First-principles data

At the r2SCAN+rVV10 level, PbAcO (P4/nmm) shows a shortest Ac–O distance of 2.46 Å and a dNN(Pb–Pb) of 3.26 Å.
At the r2SCAN+rVV10 level, Ba5RhP (P21/m) shows a shortest Ba–Rh distance of 2.94 Å and a shortest Ba–P distance of 3.12 Å.
At the r²SCAN level, K2Cd2F7 (Cmmm) shows a shortest Cd–F distance of 2.25 Å and a shortest K–F distance of 2.54 Å.
At the r²SCAN level, Rh2AlSi (Cmcm) shows a shortest Rh–Si distance of 2.38 Å and a shortest Rh–Al distance of 2.64 Å.
According to r2SCAN+rVV10, FrLiCu2Cl4 (I222) has a shortest Cu–Cl distance of 2.12 Å, a shortest Li–Cl distance of 2.37 Å and a shortest Fr–Cl distance of 3.53 Å.
According to r²SCAN, Sc3Mg4Al (Immm) has a shortest Sc–Al distance of 2.89 Å and a dNN(Mg–Mg) of 3.03 Å.
According to r2SCAN+rVV10, C10H10OS (P-1) has a shortest C–H distance of 1.07 Å, a dNN(C–C) of 1.21 Å, a shortest C–O distance of 1.36 Å and a shortest C–S distance of 1.77 Å.
According to r²SCAN, Mg14CoGa (Amm2) has a shortest Mg–Co distance of 2.87 Å, a shortest Mg–Ga distance of 2.89 Å and a dNN(Mg–Mg) of 2.98 Å.